First-principles data

A15 Zr3Au (Pm-3n, cubic), (310) surface plane
functional: DFT (r2SCAN)
vacuum work function: 3.61 eV